Computed values

[r²SCAN+SOC] Mo9Ta2 [P-1], (1 0 0)-oriented surface, 15.5-Å-thick slab: density of states within about 0.2 eV of the Fermi level = 0.710 states/eV per atom